wurtzite MgSe (P63mc) was studied in AMSET without the carriers' screening of phonons (r2SCAN's bands fitted to HSE06's, with spin-orbit coupling), where its p-type carrier mobility at 900 K computed with AMSET equals 2 cm² V⁻¹ s⁻¹, its p-type PF_max (AMSET, 900 K) equals 6.7 μW/(cm K²), its p-type Seebeck coefficient S (10¹⁹ cm⁻³, 900 K, AMSET) equals 532 μV/K, its peak p-type ZT at 900 K with an assumed lattice thermal conductivity equals 0.44, its AMSET hole mobility along the second-best axis at 900 K equals 2 cm² V⁻¹ s⁻¹ and its polar optical phonon scattering rate of holes in the pure crystal at 900 K equals 433.1 per ps.